Calculated properties

With PBE0-D3(BJ)//ωB97X-D3(BJ), we obtain for the gas-phase dissociative electron attachment e⁻ + MgI2 → MgI + I⁻ (remark: not checked against measurements) a thermochemical threshold energy at 0 K of 0.34 eV. Calculations on zincblende GaAs with DFT-r2SCAN yield a highest phonon frequency of 8.66 THz, a direction-averaged slow transverse sound speed of 2.83 km/s, a direction-averaged fast transverse sound speed of 3.19 km/s and a direction-averaged longitudinal sound speed of 5.10 km/s. With r2SCAN+rVV10, we obtain for a 6-atom Ru cluster on bare IrO2(110) (unreacted with the surface) (remark: this method missed its lab check; may include a change of the surface itself; the thin slab distorts) an energy of the heaped or upright form less the flat-lying form of -0.24 eV. With TASK, we obtain for V_O with added N near the a-Al$_2$O$_3$/a-InGa$_3$Zn$_2$O$_8$ interface (distance from interface 1 into the amorphous Al$_2$O$_3$: 0.7 Å) (remark: one site in one model; the same calculation in HSE06 missed its lab check) a transition level above valence band of amorphous InGa3Zn2O8 (0/-1) of 1.23 eV. With LAK ΔSCF on r2SCAN geometries, we obtain for an O atom (neighbours Ga at 1.93 Å (which has 4 O), In at 2.02 Å (5 O), In at 2.09 Å (5 O); 2.4 Å from the defect) at an O vacancy holding two H (charge 0; as two H on metals; the missing O was bonded to 2 In, 1 Ga and 1 Zn; nearest metals Ga at 2.2 Å, Zn at 2.2 Å, In at 2.2 Å, In at 2.3 Å and In at 3.6 Å) in amorphous multicomponent oxide with In, Ga and Zn cations in a mole ratio of 10:1:1 (remark: not checked against measurements; a learned potential made the glass) a core-level O 1s binding-energy shift (relative to its element's mean in the defect-free film) of -0.03 eV. Calculations on the reaction O-[C3H9Si]* + Mo(NMe2)4 → O-Mo(NMe2)3* + [C3H9Si]NMe2 (Mo(NMe2)4 = tetrakis(dimethylamido)molybdenum) at a full inhibitor layer of (dimethylamino)trimethylsilane (bound by SiMe3(NMe2) + H* → SiC3H9* + C2H7N; 2.7 per nm²) on amorphous Al$_2$O$_3$ with 7.2 OH/nm² (A = 1.11 nm², P = 10 Pa) with transition-state theory on HSE06-D3(BJ)//r2SCAN+rVV10 (remark: not checked against measurements; one patch of a glass that a learned potential made; the slab has a lower form; with estimated vibrations) yield a log10 of the net rate per site in s⁻¹, ignoring competing reactions (150 °C) of -27.2, a log10 of the net rate per site in s⁻¹, ignoring competing reactions (250 °C) of -23.1 and a log10 of the net rate per site in s⁻¹, ignoring competing reactions (350 °C) of -20.2. Calculations on randomly placed N vacancies in cubic TaN in #225 (5.8 defects per 100 lattice sites, i.e. 12% of the N sublattice, static lattice, directionally averaged) with PBEsol + Kubo-Greenwood (remark: not checked against measurements; may be somewhat high, as the method gives the perfect crystal a resistivity too; the perfect host distorts too; part may come from the host's own distortion) yield a residual resistivity of 89.7 μΩ cm and a residual resistivity per defect concentration of 16 μΩ cm per % of sites. Calculations on an O atom (bonded to 1 In and 2 Ga at 1.85 to 2.20 Å) in amorphous In-Ga-Zn oxide (In:Ga:Zn = 3:2:1) (defect-free, quenched sample 2) with HSE06 on r2SCAN geometries (remark: such values missed their lab check; a learned potential made the glass) yield a quadrupole coupling C_Q of ¹⁷O of 6.31 MHz. Calculations on a pair of neutral Ti and Au atoms in vacuum (lowest electronic state found, relative to the separated-atom limit) with scalar-relativistic ωB97M-V (remark: not checked against measurements) yield an interaction energy (0.7 Å apart) of 719.1 eV, an interaction energy (0.8 Å apart) of 418.6 eV, an interaction energy (0.9 Å apart) of 252.4 eV, an interaction energy (1 Å apart) of 156.3 eV, an interaction energy (1.1 Å apart) of 98.35 eV and an interaction energy (1.2 Å apart) of 62.42 eV. With rev-vdW-DF2, we obtain for the band of the wag of CH2 bonded to C and N (2 modes per cell) at the reacting site after the step N-H* + Hf(NEtMe)4 → N-Hf(NEtMe)3* + HNEtMe on AlN(10$\bar{1}$0) fully covered with Al–NH$_2$ and N–H groups (one adsorbate per top-layer Al or N) (0.9 nm² supercell) (remark: not checked against measurements; the product may have lower forms) an infrared intensity (per cell, field normal to the surface) of 0.1 km/mol. With r2SCAN+rVV10, we obtain for Pca2_1 HfO$_2$:Sn with 3.12% Sn on the cation sublattice and 1.56% uncompensated O vacancies on the O sublattice (σ = 0, single SQS configuration, Hf$_{31}$SnO$_{63}$) (remark: not checked against measurements) a lattice constant a of 5.241 Å, a lattice constant b of 5.009 Å and a lattice constant c of 5.053 Å. With r2SCAN+rVV10, we obtain for layered hexagonal (held flat) AlN with Cr on 4.17% of the cation sites (stress-free, one quasi-random Al46Cr2N48 cell) (remark: not checked against measurements) an energy relative to the wurtzite phase of 180.0 meV per formula unit. Calculations on the reaction Si-H + H2 → Si-H + H2 of one molecule with one Si-H bond in hydrogenated amorphous Si network (H$_{12}$Si$_{108}$) in which 10% of the atoms are H (at one 1.49 Å bond picked as typical, with the attacked Si bonded to 1 H and 3 Si, and the leaving H to 1 Si) with PBE0-D3(BJ) on r2SCAN+rVV10 geometries (remark: barely checked against measurements; a learned potential made the glass; other bonds change too; some cells of the glass have a lower form; probably about 0.2 eV too low, to judge by coupled cluster on molecules) yield a transition-state energy (relative to the free gas and the empty glass) of 2.48 eV. Calculations on the gas-phase reaction PdCp(allyl) + HF → Pd(allyl)F + CpH with transition-state theory on ωB97M-V//PBE0-D3(BJ) (remark: not checked against measurements; the saddle lies below the separated products; the barrier from the reactants' complex may be much higher) yield a log10 of the rate per molecule in s⁻¹ under 100 Pa of the co-reactant (200 °C) of -2.4, a log10 of the rate per molecule in s⁻¹ under 100 Pa of the co-reactant (300 °C) of -1.0 and a log10 of the rate per molecule in s⁻¹ under 100 Pa of the co-reactant (400 °C) of -0.4. With r2SCAN+rVV10, we obtain for a 3-atom Au cluster on Ta(110) (unreacted with the surface) (remark: this method missed its lab check) an energy of the heaped or upright form less the flat-lying form of 1.92 eV. With DFT-HSE06, we obtain for F-doped amorphous Ga-Zn-O (one F_O, Ga:Zn = 1:2) (at an O site with original bond lengths of 1.86 and 1.87 Å (Ga–O) and 2.00 Å (Zn–O)) (remark: a learned potential made the glass; not checked against measurements; one site in one model) a reaction energy of filling the O vacancy (negative if favourable) (from ½F2, charge 0 when empty and +1 when filled, Fermi level at the conduction band minimum) of -3.91 eV and a reaction energy of filling the O vacancy (negative if favourable) (from ½F2, charge +2 when empty and +1 when filled, Fermi level at the conduction band minimum) of -4.62 eV. Calculations on the reaction [C4H10O3P]H* + HfCl4 → [C4H10O3P]HfCl3* + HCl at a full inhibitor layer of butylphosphonic acid (bound by BuPO3H2 + OH* → PC4H10O3* + H2O; 3.4 per nm²), less one molecule per cell, on amorphous TiO2 with 4.1 OH per nm² (1.46 nm² cell) with HSE06-D3(BJ)//r2SCAN+rVV10 (remark: not checked against measurements; one patch of a glass that a learned potential made; the reference layer relaxed to a lower form) yield a reaction energy (from the separated reactants to the adsorbed products) of -0.87 eV. Calculations on a pair of neutral Fe and In atoms in vacuum (putative electronic ground state) with scalar-relativistic r2SCAN yield an energy of the next electron configuration found above the lowest (2.2 Å apart) of 0.35 eV and an energy of the next electron configuration found above the lowest (2.4 Å apart) of 0.24 eV. With DFT-PBEsol, we obtain for Mo self-diffusion along the Σ19 (116)[1-10] symmetric tilt grain boundary in bcc Mo (remark: the same calculation in r2SCAN missed its lab check) a migration barrier of the Mo vacancy (along [1-10]) of 0.56 eV, a migration barrier of the Mo vacancy (along [33-1]) of 2.09 eV and a migration barrier of the Mo self-interstitial (along [1-10]) of 0.77 eV. Calculations on the gas-phase reaction AsCl2(OH) → AsCl2 + OH with a collision-limit estimate on PBE0-D3(BJ) (remark: not checked against measurements) yield a log10 of an upper bound on the high-pressure rate constant in s⁻¹ (200 °C) of -20.1, a log10 of an upper bound on the high-pressure rate constant in s⁻¹ (300 °C) of -13.5 and a log10 of an upper bound on the high-pressure rate constant in s⁻¹ (400 °C) of -8.9. Calculations on Al(N(CH3)2)2F adsorbed on Al-terminated γ-TiAl(110) with r2SCAN+rVV10//rev-vdW-DF2 (remark: the same calculation in rev-vdW-DF2 missed its lab check on binding energies; the slab's lower magnetic state isn't used) yield a harmonic free energy of adsorption at 10 Pa (200 °C) of -1.62 eV, a harmonic free energy of adsorption at 10 Pa (300 °C) of -1.30 eV and a harmonic free energy of adsorption at 10 Pa (400 °C) of -0.98 eV. Calculations on a Zn atom (bonded to 5 O; 3.64 Å from the defect) at an O vacancy holding two H (charge 0; as two H on metals; the missing O was bonded to 3 In and 1 Zn; nearest metals In at 2.1 Å, In at 2.3 Å, Zn at 2.3 Å, In at 2.4 Å and Zn at 2.9 Å) in InGaZnO$_4$ with an amorphous structure with DFT-r2SCAN (remark: not checked against measurements; a learned potential made the glass; includes a lasting rearrangement of the glass; with the core hole its sign may differ) yield an initial-state Zn 1s binding-energy shift (relative to its element's mean in the defect-free film) of 0.19 eV and an initial-state Zn 1s binding-energy shift (relative to the same atom without the defect) of 0.03 eV. Calculations on the product complex of the gas-phase ligand exchange Pt(CH3)2(cod) + AlCl3 → Pt(CH3)(cod)Cl + Al(CH3)Cl2 (singlet; cod: 1,5-cyclooctadiene) with ωB97X-D3(BJ) yield a Pt-C distance (bond that the reaction breaks) of 5.10 Å, a Pt-C Mayer bond order (bond that the reaction breaks) of 0.00, a Al-Cl distance (bond that the reaction breaks) of 2.29 Å, a Al-Cl Mayer bond order (bond that the reaction breaks) of 0.67, a Pt-Cl distance (bond that the reaction forms) of 2.40 Å and a Pt-Cl Mayer bond order (bond that the reaction forms) of 0.44. With harmonic transition-state theory on r2SCAN+rVV10//rev-vdW-DF2, we obtain for cleavage of SiI$_3$CH$_2$CHCH$_2$* into CH$_2$CHCH$_2$* and SiI$_3$* on δ-Ni$_2$Si(100) terminated by Ni (axis convention b < a < c) (remark: the same calculation in rev-vdW-DF2 missed its lab check on barriers; only an estimate, as no saddle converged) a log10 of the forward rate constant in s⁻¹ (200 °C) of 8.9, a log10 of the forward rate constant in s⁻¹ (300 °C) of 9.7, a log10 of the forward rate constant in s⁻¹ (400 °C) of 10.3, a log10 of the backward rate constant in s⁻¹ (300 °C, per site at unit coverages) of -3.0 and a log10 of the reaction probability per collision from the gas (300 °C) of 0.0.